Task: estimate the DFT-PBEsol result for trigonal Ga2BP3 (No. 156).
Answer: frequency of the lowest Γ-point optical mode (negative values denote imaginary frequencies) 74.64 cm^-1